Calculated properties

Compound	Case	Functional	Remark	Result
clean Cu(100)	Ru atom (bonded to H and 6 C, and to 4 Cu of the surface) of intact adsorbed Ru(EtCp)2, at a coverage of 0.99/nm²	r2SCAN+rVV10	partly dissociated, with a bond stretched by over 18%	bond length Ru-H 1.86 Å; shortest bond length Ru-C 2.18 Å; longest bond length Ru-C 2.53 Å; shortest bond length Ru-Cu (to the surface) 2.57 Å; longest bond length Ru-Cu (to the surface) 2.61 Å; height above the adsorbate-free surface's top heavy atom 1.9 Å
NiSi(010) (clean surface, Pnma indexing, b = shortest axis)	Ru atom (bonded to H and 6 C, and to 2 Si and Ni of the surface) of intact adsorbed RuCp2, at a coverage of 0.89/nm²	r2SCAN+rVV10	the thin slab distorts; the surface is metastable, as it has a lower form; partly dissociated, with a bond stretched by over 18%	bond length Ru-H 1.83 Å; shortest bond length Ru-C 2.21 Å; longest bond length Ru-C 2.32 Å; shortest bond length Ru-Si (to the surface) 2.34 Å; longest bond length Ru-Si (to the surface) 2.43 Å; bond length Ru-Ni (to the surface) 2.95 Å
Ru(0001), with a quarter layer of O in hcp hollows (2×2)	surface Ru atom (bonded to H and 9 Ru; 1.2 Å below the adsorbate-free surface's top heavy atom) beside intact adsorbed 2,2,6,6-tetramethyl-3,5-heptanedione (enol), coverage 0.57 per nm²	r2SCAN+rVV10	-	bond length Ru-H 2.04 Å; shortest bond length Ru-Ru 2.56 Å; longest bond length Ru-Ru 2.73 Å